Computed values

ordered Hf0.5Zr0.5O2(010) surface (space group Pmmn), 7.1 Å thick layer
functional: HSE06@PBE
theoretical Eg (direct): 5.471 eV

ZrGeO4 (space group I41/a), neutral Ge-on-Zr antisite, 24-atom cell
functional: DFT (PBEsol)
average outward breathing displacement of the defect's nearest neighbours: -0.044 Å
maximum host-atom displacement: 0.207 Å

ordered TiGe0.5Si1.5(100) surface (space group C2), 8.5 Å thick layer
functional: DFT (PBEsol)
DOS within ~0.2 eV of EF: 0.492 states/eV per atom

In3P2As (space group Cm)
functional: PET-OMat-S (machine-learned potential)
formation energy per atom: -0.22 eV atom⁻¹

beta-Ag2Te (space group P21/c), (010) surface, 4.4 Å film
functional: revPBE
electron affinity (EA): 3.53 eV

In6Al2As5PSb2 (space group Imm2)
functional: DFT (PBE)
ΔH_mix relative to In3AlP3Sb (Amm2) and In3AlAs3Sb (Amm2): 1.616 meV/atom

Li2TaNbO6(11-20) surface (space group R-3), 5.2 Å thick layer
functional: MACE-MPA-0 (machine-learned potential)
remark: doubtful: the cells may differ in a second way, such as a distortion that only some of them made, so their differences needn't come from the stated change
surface energy γ: 0.71 J m⁻²

Ga2Al3P4As (space group Cm)
functional: DFT (PBEsol)
formation energy per atom: -0.47 eV atom⁻¹

CuInO2(11-20) surface (space group P3m1), 8.6 Å thick layer
functional: DFT (PBEsol)
average nearest-neighbor distance ⟨dNN⟩: 1.975 Å
geometric slab thickness excluding atomic radii: 7.293 Å
smallest interatomic separation: 1.824 Å

TiS3 (space group P2_1/m), Sc on the Ti site, 12.5% Sc substitution
functional: r²SCAN+D3(BJ)
a: 4.999 Å
b: 3.399 Å
unit-cell parameter c: 8.848 Å
average of the 8 shortest interatomic distances from the doping site: 2.625 Å
change in cell volume per atom: 1.460 %

CuPt-ordered In0.5Ga0.5Sb, neutral Sb antisite on the In site, 28 atoms per supercell, pure elements as reference
functional: DFT (PBE)
remark: doubtful
E_form: 0.96 eV

Gd2O2Se (space group I4/mmm), (101) surface, 10.9 Å film
functional: DFT (PBEsol)
electron affinity (EA): 1.70 eV

rutile TiO2(110) surface, 6.4 Å thick layer
functional: DFT-LDA
electron affinity (EA): 5.47 eV
experiment: TiO2 (rutile, P42/mnm): electron affinity 3.9 eV (approximate)

Al4BAs5 (space group Cm), neutral As vacancy (site 2 of 5), 30-atom supercell
functional: DFT (PBE)
remark: doubtful
total spin moment per cell: 0.124 μB
maximum local spin moment: 0.011 μB

KO3Cl(100) surface (space group Pnma), 6.9 Å thick layer
functional: HSE06@PBE
electron affinity (EA): 0.78 eV

In(110) surface (space group Im-3m), 8.1 Å thick layer
functional: PET-MAD-S 1.6 (machine-learned potential)
surface energy γ: 0.33 J m⁻²
experiment: In (phase not stated): mean surface energy 0.674 J/m² (high temperature, printed temperature unit doubtful)

TiPtSi (space group Pnma), neutral Pt antisite on the Si site, 24 atoms per supercell, pure elements as reference
functional: DFT (PBEsol)
E_form: 2.12 eV

Ti2Ag(001) surface (space group I4/mmm), 17.9 Å thick layer
functional: DFT-LDA
DOS within ~0.2 eV of EF: 1.284 states/eV per atom

ordered SnSe1.5S0.5, 2D slab
functional: r2SCAN meta-GGA
electron affinity (EA): 5.42 eV

GeBiSb3Te7 (space group P3m1), neutral Te vacancy (site 2 of 7), 36 atoms per supercell, pure elements as reference
functional: PET-OMat-S (machine-learned potential)
remark: doubtful: it includes the strain energy of another functional's geometry
E_form: 1.09 eV

AuAg3 (space group P6_3/mmc)
functional: RPBE
DOS within ~0.2 eV of EF: 0.291 states/eV per atom

Zr2GeSi3N8 (space group Pm)
functional: DFT (PBEsol)
remark: doubtful
hole effective mass (harmonic mean over directions): 1.480 m₀

AgCd2CCl (space group Pm), neutral Cd vacancy, 30 atoms per supercell, pure elements as reference
functional: PET-OMat-S (machine-learned potential)
E_form: 1.46 eV

Ag3Cu3Sn2 (space group Pmm2), with -0.75% equibiaxial strain parallel to (100) in the ordered crystal's frame
functional: DFT (PBE)
DOS within ~0.4 eV of EF: 0.242 states/eV per atom

fcc Cu(110) surface, 7.5 Å thick layer
functional: DFT-LDA
remark: doubtful: it includes the strain energy of another functional's geometry
surface energy γ: 2.32 J m⁻²
experiment: Cu (Fm-3m): mean surface energy 1.78 J/m²

ordered In0.4Ga0.6As (space group C2)
functional: vdW-DF
theoretical energy band gap: 0.00 eV
experiment: In0.4Ga0.6As (alloy, F-43m): band gap 0.9 eV (polycrystal, direct, n-type, extrapolated to 0 K, optical absorption)

AgCu2Sn(100) surface (space group Pmn2_1), 6.7 Å thick layer
functional: DFT (PBEsol)
DOS within ~0.2 eV of EF: 0.378 states/eV per atom

Pb6SiO8 (space group P6_3mc), neutral Cu at an interstitial site, 30 atoms per supercell, pure elements as reference
functional: DFT (PBEsol)
E_form: 1.55 eV

In2GaAl2As5(010) surface (space group Cm), 6.2 Å thick layer
functional: DFT-LDA
remark: doubtful: it includes the strain energy of another functional's geometry
surface energy γ: 0.83 J m⁻²

L10 FePt (space group P4/mmm), (110) surface, 11.4 Å film
functional: DFT (PBEsol)
average nearest-neighbor distance ⟨dNN⟩: 2.621 Å
geometric slab thickness excluding atomic radii: 9.436 Å
smallest interatomic separation: 2.601 Å

B2 IrAl (space group Pm-3m), Ge substituting for Al, 12.5% Ge
functional: r2SCAN meta-GGA
a: 3.003 Å
average of the 8 shortest interatomic distances from the doping site: 2.594 Å
change in cell volume per atom: 0.974 %

B-Ta2O5 (space group C2/c), neutral O vacancy (site 3 of 3), Ta-rich limit, 28-atom supercell
functional: MACE-MPA-0 (machine-learned potential)
E_form: 1.39 eV